DFT results

transition-state theory on ωB97M-V//r2SCAN+rVV10 gives bis(cyclopentadienyl)dimethylhafnium adsorbed on amorphous SiO<sub>2</sub> surface bearing 4.1 OH groups per nm² (lateral cell area: 1.45 nm²) (remark: not checked against measurements; one patch of a glass that a learned potential made; the slab has a lower form) an Arrhenius activation energy for molecular desorption (250 °C) of 1.18 eV, a decadic logarithm of the molecular desorption rate constant in s⁻¹ at 150 °C of 4.1, a decadic logarithm of the molecular desorption rate constant in s⁻¹ at 250 °C of 6.8, a decadic logarithm of the molecular desorption rate constant in s⁻¹ at 350 °C of 8.6 and a decadic logarithm of the molecular desorption rate constant in s⁻¹ at 450 °C of 9.9.